Calculated properties

r²SCAN predicts that Ni<sub>2</sub>MnIrO<sub>6</sub> (R3) has a net spin moment of 0.00 μB/atom.